[HSE06+D3(BJ)] GaH3 [Immm]: calculated band-gap energy = 0.00 eV
[HSE06] intermetallic IrPdZnGa [F4̄3m]: calculated band-gap energy = 0.00 eV
[HSEsol+SOC] Zr4CdGa [I422], -2% uniaxial strain along [110]: calculated band-gap energy = 0.00 eV
[GAM] CaTeO4 [P2/c], on the lattice of CaWO4: calculated band-gap energy = 2.25 eV
[HSE06] gold aluminum selenide AuAlSe₂ [I4̄2d]: calculated band-gap energy = 1.16 eV
[B1WC] magnesium tin sulfide MgSn₂S₃ [Immm], on the lattice of MgPb2S3: calculated band-gap energy = 0.67 eV
[LDA] silver copper thallium sulfide AgCuTl₂S₄ [I4̄2m], +3.6% biaxial strain in the (001) plane: calculated band-gap energy = 0.00 eV
[optB88-vdW] intermetallic HfTa₂Nb₂ [C2/m], on the lattice of TiTa2Nb2: calculated band-gap energy = 0.00 eV